First-principles data

| Crystal | Space group | Theory | Remark | Formation energy [eV per atom] |
|---|---|---|---|---|
| Mn5Al6 | Immm | LDA | doubtful: it includes the strain energy of another functional's geometry | -0.15 |
| BaMgZnGa2 | F222 | vdW-DF-cx | doubtful: it includes the strain energy of another functional's geometry | -0.39 |
| Ga2Al3B3N8 | P-6m2 | MACE-MPA-0+D3(BJ) (machine-learned potential) | - | -0.28 |
| CuAg | P2_1/m | HSE06 | - | 0.08 |
| CaIn2O4 | I4/mmm | SCAN | - | -2.08 |
| Ni12AlAs3 | P4/mmm | MS-PBEl | doubtful: it includes the strain energy of another functional's geometry | -0.27 |
| ordered Sn0.2Si0.8C | P3m1 | RPA@r2SCAN | - | -0.04 |
| Si24H56BiI9N4 | P-1 | LDA | doubtful: it includes the strain energy of another functional's geometry | -0.19 |
| Ag2CdGeO3Se | Cm | r²SCAN | - | -0.85 |
| PbWO3 | Cmmm | RPA@r2SCAN | doubtful: it includes the strain energy of another functional's geometry | -1.60 |
| C6H9AlF3NO | P2_1/c | r2SCAN+D3(BJ) | - | -0.87 |
| SnGeSi4 | P3m1 | PET-OMAD-S (machine-learned potential) | - | 0.09 |